Computed values

## Pu3Pd4 (R-3)
r²SCAN results
absorptive part of the interband relative permittivity at 0.5 eV: 56
absorptive part of the interband relative permittivity at 0.75 eV: 48
absorptive part of the interband relative permittivity at 1 eV: 40
absorptive part of the interband relative permittivity at 1.25 eV: 33
absorptive part of the interband relative permittivity at 1.5 eV: 28
absorptive part of the interband relative permittivity at 2 eV: 19

## BaAl5 (P6/mmm)
r²SCAN results
absorptive part of the interband relative permittivity at 3 eV: 13
absorptive part of the interband relative permittivity at 5 eV: 3.2

## SrScSb (P4/nmm)
r2SCAN+rVV10 results
absorptive part of the interband relative permittivity at 3 eV: 8.6
absorptive part of the interband relative permittivity at 5 eV: 7.5

## YNiSi (I4_1md)
r²SCAN results
absorptive part of the interband relative permittivity at 3 eV: 4.7
absorptive part of the interband relative permittivity at 5 eV: 7.4

## TaCoRu (P63/mmc)
r²SCAN results
absorptive part of the interband relative permittivity at 3 eV: 24
absorptive part of the interband relative permittivity at 5 eV: 13

## Mg5Ag2 (Ibam)
r²SCAN results
absorptive part of the interband relative permittivity at 0.5 eV: 93
absorptive part of the interband relative permittivity at 0.75 eV: 45
absorptive part of the interband relative permittivity at 1 eV: 25
absorptive part of the interband relative permittivity at 1.25 eV: 22
absorptive part of the interband relative permittivity at 1.5 eV: 21
absorptive part of the interband relative permittivity at 2 eV: 13

## Y3Pt2Sn3 (P-62m)
r²SCAN results
absorptive part of the interband relative permittivity at 3 eV: 15
absorptive part of the interband relative permittivity at 5 eV: 6.8

## Y2Ni4Ge3Sb (P-4m2)
r²SCAN results
absorptive part of the interband relative permittivity at 0.5 eV: 53
absorptive part of the interband relative permittivity at 0.75 eV: 32
absorptive part of the interband relative permittivity at 1 eV: 24
absorptive part of the interband relative permittivity at 1.25 eV: 20
absorptive part of the interband relative permittivity at 1.5 eV: 16
absorptive part of the interband relative permittivity at 2 eV: 12

## La4SnAsSe2 (P2/m)
r2SCAN+rVV10 results
absorptive part of the interband relative permittivity at 0.5 eV: 3.4
absorptive part of the interband relative permittivity at 0.75 eV: 3.3
absorptive part of the interband relative permittivity at 1 eV: 5.8
absorptive part of the interband relative permittivity at 1.25 eV: 8.1
absorptive part of the interband relative permittivity at 1.5 eV: 8.1
absorptive part of the interband relative permittivity at 2 eV: 6.9

## PdPt2Au8 (C2/m)
r²SCAN results
absorptive part of the interband relative permittivity at 3 eV: 10
absorptive part of the interband relative permittivity at 5 eV: 5.1

## Nb3Ga2N (P4_132)
r²SCAN results
absorptive part of the interband relative permittivity at 0.5 eV: 94
absorptive part of the interband relative permittivity at 0.75 eV: 69
absorptive part of the interband relative permittivity at 1 eV: 44
absorptive part of the interband relative permittivity at 1.25 eV: 29
absorptive part of the interband relative permittivity at 1.5 eV: 29
absorptive part of the interband relative permittivity at 2 eV: 25

## NiAgSb4 (P2_1/c)
r²SCAN results
absorptive part of the interband relative permittivity at 0.5 eV: 67
absorptive part of the interband relative permittivity at 0.75 eV: 60
absorptive part of the interband relative permittivity at 1 eV: 52
absorptive part of the interband relative permittivity at 1.25 eV: 46
absorptive part of the interband relative permittivity at 1.5 eV: 43
absorptive part of the interband relative permittivity at 2 eV: 33